DFT results

crystal & space group & case & functional & theoretical E$_g$^dir [eV] \\
\hline
ZnTl$_2$F$_4$ & I4/mmm & (001) in-plane biaxial strain of -2% & TASK & 5.403 \\